Computed values

Task: estimate the transition-state theory on r²SCAN+rVV10 (no better than guessing on published processes) result for the initial uptake of bis(ethylcyclopentadienyl)ruthenium after the inhibitor aniline (100 Pa; a layer with a one-molecule gap in each cell wherever it stays) on bare Ru(0001) versus amorphous Si2N2O with 1.7 NH2, 3.4 OH and 3.4 NH per nm² (precursor at 10 Pa) (remark: this method missed its lab check on sticking probabilities; first steps on ideal surfaces, not a film's selectivity; one patch of a glass that a learned potential made; the slab has a lower form; this approach missed its lab check on selectivity; uptake on Ru(0001) may be too high; uptake on Si2N2O may be too high).
Answer: lg of the substrate-to-substrate uptake rate ratio, Ru(0001) divided by Si₂N₂O, T = 150 °C 23.9, lg of the substrate-to-substrate uptake rate ratio, Ru(0001) divided by Si₂N₂O, T = 250 °C 19.2 and lg of the substrate-to-substrate uptake rate ratio, Ru(0001) divided by Si₂N₂O, T = 350 °C 16.1